First-principles data

## WNbS2Se2 [P3m1, #156], tantalum-on-tungsten substitution (Ta_W), 1-in-4 replacement
DFT (PBEsol) results
remark: doubtful
average DOS within approximately ±0.4 eV of the Fermi level: 0.505 states/eV per atom

## Ni3Co4VSi4 [Pm, #6]
DFT (PBEsol) results
average DOS within approximately ±0.4 eV of the Fermi level: 0.815 states/eV per atom

## alpha-diniobium carbide [Pnma, #62], nitrogen-on-carbon substitution (N_C), 1-in-8 replacement
DFT (PBEsol) results
average DOS within approximately ±0.4 eV of the Fermi level: 0.409 states/eV per atom

## GaB5N5P [P3m1, #156]
r²SCAN+rVV10 results
average DOS within approximately ±0.4 eV of the Fermi level: 0.021 states/eV per atom

## Ga2BaH2 [P-3m1, #164], fluorine-on-hydrogen substitution (F_H), 1-in-12 replacement
DFT (PBE) results
average DOS within approximately ±0.4 eV of the Fermi level: 0.077 states/eV per atom

## AlB2 [P6/mmm]
LAK results
remark: doubtful
average DOS within approximately ±0.4 eV of the Fermi level: 0.095 states/eV per atom

## Ta3Al5 [P4/mmm]
DFT (PBEsol) results
average DOS within approximately ±0.4 eV of the Fermi level: 0.440 states/eV per atom

## Mo2NbTaS8, two-dimensional crystal
GFN1-xTB (tight binding) results
average DOS within approximately ±0.4 eV of the Fermi level: 0.566 states/eV per atom

## Sc2BC2 [I4/mmm, #139], neutral vacant boron site (Vac_B), -0.75% biaxial strain in the (001) plane, 25-atom supercell
DFT (PBEsol) results
average DOS within approximately ±0.4 eV of the Fermi level: 0.368 states/eV per atom

## ordered Ga0.5In0.5Sb [P3m1, #156]
DFT (PBE) results
average DOS within approximately ±0.4 eV of the Fermi level: 0.051 states/eV per atom

## Cu8SbAs3 [Amm2], Sn substituting for As (site 1 of 2), 1 in 6
r2SCAN meta-GGA results
average DOS within approximately ±0.4 eV of the Fermi level: 0.306 states/eV per atom

## hexagonal rhenium diboride, carbon-on-boron substitution (C_B), 1-in-16 replacement
DFT (PBEsol) results
average DOS within approximately ±0.4 eV of the Fermi level: 0.185 states/eV per atom